Calculated properties

| crystal | system | method | remark | result |
|---|---|---|---|---|
| Si(100)-(2×1):H,OH (one of each per dimer, OH at the same end of every dimer in a row) | those unreacted O-H bonds that were held in place (2 per cell) around the step O-H* + MoO2Cl2 → O-MoO2Cl* + HCl, lateral cell size 1.2 nm² | finite-field PBEsol | not checked against measurements; each bond is taken as a local mode | total IR intensity of their stretching modes before the reaction step (electric field normal to the surface) 34 km/mol |
| layered hexagonal (held flat) ZnO with Ca on 8.33% of the cation sites | clamped to the wurtzite phase's (0001) plane at -1% biaxial strain, one quasi-random Zn44Ca4O48 cell | HSE06 on r2SCAN+rVV10 geometries | this method missed its lab check | calculated electronic band gap (counting any defect levels) 3.14 eV |
| Ga2O3 (amorphous) | Ga atom (bonded to 4 O; 3.31 Å from the defect) at interstitial H (charge -1; as a hydroxyl; nearest metals Ga at 2.4 Å, Ga at 2.4 Å, Ga at 2.9 Å, Ga at 3.3 Å and Ga at 3.4 Å) | DFT-r2SCAN | such values missed their lab check; a learned potential made the glass; metals trap two of the electrons; includes a lasting rearrangement of the glass | ⁷¹Ga quadrupole coupling constant (C_Q) 9.6 MHz; EFG asymmetry parameter η 0.54 |
| a-InGaZnO4 (cooled at 270 K/ps) with interstitial O | site stable as a peroxide at charge 0, O coordinated by Ga (1.98 Å) and Ga (2.12 Å), its partner O by In (2.09 Å) and In (2.22 Å) | DFT-r2SCAN | a learned potential made the glass; not checked against measurements, and a related check on crystals missed; one site in one model; includes a lasting rearrangement of the glass | (2-/0) transition level above the valence band 0.10 eV |